DFT results

We ran r²SCAN on Al on Hf's site next to interstitial H in monoclinic HfO2 (space group P21/c) (charge -2, atom: Hf with 7 O at 2.07 to 2.32 Å and 1 H at 2.12 Å, 2.1 Å from the defect) and found that its Hf Bader charge q (ground state) is 2.61 e and its change in Hf Bader charge relative to the perfect crystal is -0.04 e.